Computed values

1. a shorted capacitor of wurtzite Al0.75Sc0.25N (0001) between Mo(110) electrodes, 8 cation planes thick, ordered alloy with zigzag chains of the rarer cation, bcc Mo strained to fit the film, abrupt single-domain model: RPBE on r2SCAN+rVV10 geometries (remark: the same calculation in r2SCAN+rVV10 missed its lab check; the electrode is strained by up to 6.3%; includes any change in the interface's bonding) ΔφBn on switching P from pointing toward the electrode to pointing away from it -0.75 eV
2. Ti substituting for Si at the asymmetric 82° grain boundary (-1 3 -2)/(-1 0 1) in C54 TiSi2, lowest arrangement found, 9.93 antisite atoms per nm², with a the shortest axis and c the longest: PBEsol + Landauer transport (remark: the same calculation in r2SCAN missed its lab check on pure metals' clean boundaries; a lower structure may exist; may depend on the cell's size) AR 3.35 fΩ m², R̄ (incident from (-1 3 -2) grain) 67.7 %, R̄ (incident from (-1 0 1) grain) 68.5 %, Landauer–Büttiker conductance per unit area 0.2031 ×10¹⁵ S/m²
3. hydroxylated m-ZrO2(-111), bridging OH coverage 4.5 nm⁻², reaction [C4H9S]* + Hf(NMe2)4 → NMe2* + [C4H9S]Hf(NMe2)3 (Hf(NMe2)4 = tetrakis(dimethylamido)hafnium) at a full inhibitor layer of butanethiol (bound by BuSH + OH* → C4H9S* + H2O; 3.0 per nm²), 1.33 nm² periodic slab model: optB88-vdW//r2SCAN+rVV10 (remark: not checked against measurements; in the adsorbed product the ligand only bridges to the surface) reaction energy with the products still adsorbed, referenced to the separated reactants -0.73 eV
4. H-passivated Si(111) surface with one H per top-layer Si, ordered monolayer of the alkene C12H7F17 (Si-H* + R-CH=CH2 → Si-CH2CH2R*, R = 1H,1H,2H,2H-perfluorodecyl), surface density 2.23 molecules per nm², 2 in each cell: rev-vdW-DF2 (remark: this kind of calculation missed its lab check; such tilts were far too large) avg. tail tilt vs. surface normal 56.5 deg